Calculated properties

r2SCAN+rVV10 predicts that AlCu2Pt (Pmm2, No. 25) has a volume per atom of 12.9 A^3/atom.
r²SCAN gives Al4Pd3Ru (Im-3m, No. 229) a volume per atom of 13.9 A^3/atom.
GGA-PBEsol gives ordered Ga0.5Al0.5N (R-3m, No. 166) ([0001]–[1-100] shear strain: +4.5%) a calculated band gap E_g of 2.01 eV.
GGA-PBEsol predicts that SnPb3Se2Te2 (R3m, No. 160) has an incompressibility of 49 GPa.
HSE gives SnPd5Si (P4/mmm, No. 123) a calculated band gap E_g of 0.00 eV.
r²SCAN gives CaAuBi (P63mc) (on the lattice of CaAuSb) a mean density of states in a window of roughly ±0.2 eV centred on E_F of 0.207 states/eV per atom.
r²SCAN gives Cu3Au-type Ni3Pt (+2% (110) biaxial strain, out-of-plane dimension fixed) a mean density of states in a window of roughly ±0.2 eV centred on E_F of 1.112 states/eV per atom, an average Fermi velocity of 3.015 10⁵ m/s, a spin polarisation of the electronic states near the Fermi level of -71.30 %, a maximum site-projected spin moment of 0.920 Bohr magnetons, an E(ε) − E(0) of 12.61 meV/atom and a mean in-plane stress σ_∥ (positive = tensile) of 8.532 GPa.
SevenNet-0 (machine-learned potential) predicts that NaAsCO (R-3, No. 148) has a Voigt–Reuss–Hill shear modulus of 7.53 GPa, an aggregate Young's modulus Y (VRH) of 20.08 GPa, a C11 of 32.51 GPa, a C12 of 18.83 GPa, a C13 of 12.15 GPa and a C33 of 30.78 GPa.
r²SCAN gives ordered Zn0.5Cd0.5Te (Pmc21, No. 26) (remark: doubtful: two programs disagree under PBEsol) an average high-frequency dielectric constant of 7.524 and a direction-averaged n(0) of 2.743.
GGA-PBEsol gives ordered Mg0.75Hg0.25Te (Pm, No. 6) (cell parameters taken from Cd3HgTe4) (remark: without LO-TO splitting) an ω_max(Γ) of 258 cm⁻¹.
GGA-PBEsol predicts that AgMgCl3 (R-3, No. 148) has a volume per atom of 21.6 A^3/atom.
HSE predicts that BaSeO4 (I41/amd, No. 141) has a calculated minimum direct band gap of 5.954 eV.
rev-vdW-DF2 gives CdZnMgSeTe2 (C2, No. 5) a volume per atom of 30.2 A^3/atom.
GGA-PBEsol gives In2Ag2MgSr (C2/m, No. 12) a calculated band gap E_g of 0.00 eV.
HSE03 gives InGeSb (R-3m, No. 166) a mean density of states in a window of roughly ±0.2 eV centred on E_F of 0.121 states/eV per atom.
r²SCAN gives AuKRbAs (Ama2, No. 40) a volume per atom of 31.3 A^3/atom.
HSE gives Ga2AgLiTe4 (I-4, No. 82) (+2.4% [110] uniaxial strain) a calculated minimum direct band gap of 1.869 eV, an E(ε) − E(0) of 2.171 meV/atom and a stress along the uniaxial loading direction (positive for tension) of 0.944 GPa.
optPBE-vdW predicts that HgLi2GeS2Te2 (C2, No. 5) (remark: doubtful) has a hole effective mass m_h* harmonically averaged over directions of 0.416 m0.
GGA-PBEsol gives SnCuYSe3 (Ama2, No. 40) an electron effective mass m* of 0.45 m0.
r2SCAN+D4+SOC gives HgP2 (Pna21) (+1.5% uniaxial strain along [001], other dimensions held) an E(ε) − E(0) of 1.577 meV/atom and a stress along the uniaxial loading direction (positive for tension) of 1.482 GPa.
LDA gives hexagonal GaTe ([11-20]–[1-100] shear strain: +5.4%) a minimum optical phonon frequency ω_min at the Γ point (imaginary modes negative) of 16.29 cm⁻¹.
MACE-MPA-0 (machine-learned potential) gives ZnAg2Hf (Fm-3m, No. 225) a minimum optical phonon frequency ω_min at the Γ point (imaginary modes negative) of 97.79 cm⁻¹.
r²SCAN gives CaAg2 (Imma) (+1.5% biaxial strain in the (010) plane) (remark: without LO-TO splitting) an ω_max(Γ) of 192 cm⁻¹.
HSE predicts that ordered Mg0.25Cd0.5Hg0.25O (Cmmm, No. 65) has a volume per atom of 12.5 A^3/atom.